{"compound": "rhombohedral Ag1 Br6 Hg2 Li1", "space_group": "R3̄, #148", "method": "HSE06", "theoretical band gap E_g [eV]": 2.46}